DFT results

[r²SCAN on HSE06 geometries] monoclinic HfO2 [P21/c], Al on Hf's site next to S on O's site, charge 0, spin 1/2, on the O site with 3 Hf at a mean 2.08 Å, about C1 symmetry, nucleus: Hf with 7 O at 2.08 to 2.24 Å and 1 S at 3.02 Å, 3.02 Å from the atom with the most spin (remark: this charge is never the stable one): ∫(ρ↑ − ρ↓) dV over the atom's Voronoi cell = -0.007 electrons
[r²SCAN] an As dangling bond (backed by one Al, one Ga and one In) with added SH near the interface of Al2O3 on As-terminated In0.5Ga0.5As(001), 0.8 Å into the In0.5Ga0.5As from interface 2, the lower As-terminated (001) face of In0.5Ga0.5As against Al2O3 (remark: one site in one model; the carrier is trapped on other atoms nearby; the site was built around H, so may be tight; a lower structure may be missing; the passivant also bonds to other atoms; includes a wider rearrangement of the stack; a nearby site is lower; a lower state of another sort isn't counted; not checked against measurements): E_bind (>0 = bound) relative to free SH•, charge 0 before and after = 2.16 eV
[optB86b-vdW on r²SCAN geometries] RuSi [Pm-3m], tantalum diffusing by the vacancy mechanism, on Si's site, paired with a vacancy of Si (remark: not checked against measurements; may not be converged with the cell's size): binding energy of the solute–vacancy pair (positive values mean binding) = 0.37 eV
[r²SCAN+rVV10] OH-terminated α-cristobalite SiO2(101) with 4.9 single Si-OH groups per nm², band of the bend of OH bonded to Hf (one mode per cell) at the reacting site after the step O-HfCl(OH)2* + H2O → O-Hf(OH)3* + HCl (earlier: HfCl4 binds at O-H and loses Cl as HCl, then H2O replaces the grafted group's Cl with OH, releasing HCl (twice)), 1.6 nm² cell (remark: not checked against measurements; the product may have lower forms; less sure, as it couples to atoms that were held): IR band intensity per simulation cell (electric field along the surface normal) = 15 km/mol
[PBE0-D3(BJ)/SMD//B3LYP-D4 with no outer waters] [MoO(OH)3(H2O)](aq) + C3H4O4(aq) = [MoO(C3H2O4)(OH)(H2O)2](aq) + H2O, ligand, in any protonation state: malonate (remark: not checked against measurements, and ωB97M-V/SMD's mean absolute error on binding constants is 9.3 log units): log K_eq at 25 °C = 4.3
[rev-vdW-DF2] reaction Cu(P(CH3)3)(acac)* → Cu(P(CH3)3)* + acac* on Al-terminated θ-CuAl2(001) precovered with 16.4 H per nm², 1.83 nm² cell, acac: acetylacetonate (remark: this method missed its lab check on clean surfaces' barriers; the surface itself rearranges; the layer rearranges into a higher form than its reference, and a lower one may exist; may include a further rebuilding of the surface; further bonds break past the saddle): E_a,app (from the gas-phase reactant) = -1.92 eV
[RPBE//r²SCAN+rVV10] Si(100)-2×1 with the dangling bond of every dimer atom saturated by one H, etch step H(g) → H (on the site's neighbour Si), with the surface's Si-Si parted (the first reaction of H• near the Si-Si back bond of (*Si)2(*SiH)SiH; biaxially strained by +2%), 1.23 nm² cell (remark: not checked against measurements): energy of reaction (infinitely separated reactants to product) = -0.90 eV
[r²SCAN with a full core hole] amorphous InGaZnO4 of low density (5.53 g/cm³), O atom (neighbours Zn at 1.87 Å (which has 4 O), In at 2.03 Å (4 O), In at 2.08 Å (5 O)), defect-free, quenched sample 6, 1 eV broadening, energy scale calibrated to ZnO's measured peak (remark: not checked against measurements; a learned potential made the glass): O K-edge absorption cross section at the 1st of 4 peaks = 0.92 Mb, oxygen K-edge photoabsorption cross section at peak 2 of 4 = 0.79 Mb, maximum cross-section of the 3rd of 4 peaks in the O K-edge absorption spectrum = 0.46 Mb, σ_abs at the 4th of 4 O K-edge maxima = 0.40 Mb